Calculated properties

Ca2PoI2 in R-3m, temperature: 300, bands: hse06, carriers: holes, doping: 19 by derived from HSE06+D3 and from r2SCAN's bands fitted to HSE06's (with spin-orbit coupling) -> calculated band gap with spin-orbit coupling 2.29 eV
Sr6Pb2SnSe9 in Cm by DFT-HSE06 -> calculated band gap with spin-orbit coupling 2.00 eV
Ho2SeS2 in Immm by r2SCAN's bands with HSE06's correction to the gap (with spin-orbit coupling) (remark: 4f levels left out) -> calculated band gap with spin-orbit coupling 2.56 eV
K4Nb3SbO12 in Cm by DFT-HSE06 -> calculated band gap with spin-orbit coupling 3.53 eV
Na4TiSe4 in Pnma, gap: HSE06, wavelength: 589, thickness: 500 by HSE06 (with r2SCAN's spin-orbit coupling added) -> calculated band gap with spin-orbit coupling 3.10 eV, calculated excess of the least direct gap over the band gap with spin-orbit coupling 0.01 eV
TlSmSe2 in R-3m, temperature: 300, carriers: holes, doping: 19 by derived from HSE06 and from r2SCAN's bands with HSE06's correction to the gap (with spin-orbit coupling) (remark: 4f levels left out) -> calculated band gap with spin-orbit coupling 1.64 eV
InAlTeO6 in P312, temperature: 300, carriers: electrons, doping: 19 by r2SCAN's bands with HSE06's correction to the gap (with spin-orbit coupling) -> calculated band gap with spin-orbit coupling 3.98 eV
KNbN2 in Pna21 by derived from HSE06 and from r2SCAN's bands fitted to HSE06's (with spin-orbit coupling) -> calculated band gap with spin-orbit coupling 2.93 eV